Simulation summary

According to DFT-r2SCAN, InAgScCa (F-43m, No. 216) has an interband ε2 (0.5 eV) of 59, an interband ε2 (0.75 eV) of 30, an interband ε2 (1 eV) of 14, an interband ε2 (1.25 eV) of 11, an interband ε2 (1.5 eV) of 11 and an interband ε2 (2 eV) of 11.